formula & system & method & remark & areal number density of hafnium–hafnium contacts between film and electrode [per nm²] & minimum Hf–Hf contact distance across the film/electrode interface [angstrom] & d_avg for Hf_film–Hf_electrode contacts [angstrom] \\
\hline
polar o-phase (Pca21) Hf0.5Zr0.5O2(001) with HfN(110) top and bottom contacts shorted together & 8 cation planes thick, ordered alloy, rock-salt HfN strained to fit the film, abrupt single-domain model, polarization counted from cubic fluorite, at the interface that the polarization points toward & r2SCAN+rVV10 & not checked against measurements; the electrode is strained by up to 5.1%; the film reconstructed here & 11.4 & 3.05 & 3.41 \\
short-circuited HfN(111)/HfO2(001)/HfN(111) capacitor with a polar Pca2_1 film and N-terminated electrodes & 8 cation planes thick, rock-salt HfN strained to fit the film, abrupt single-domain model, polarization counted from cubic fluorite, at the interface that the polarization points toward & r2SCAN+rVV10 & not checked against measurements; the electrode is strained by up to 5.8%; an electrode reconstructed; the film reconstructed here & 30.6 & 2.89 & 3.61 \\